| Crystal | System | Method | Remark | Nuclear quadrupole coupling constant C_Q of ⁷³Ge [MHz] |
|---|---|---|---|---|
| tetragonal GeO₂ | point defect Cr_Ge, charge +1, spin 1/2, about D2h symmetry, nucleus: Ge with 6 O at 1.87 to 1.96 Å, 3.46 Å from the atom with the most spin, mean of 4 alike | DD-PBE0 on HSE06 geometries | the sign means little, as η is near 1 | -21.0 |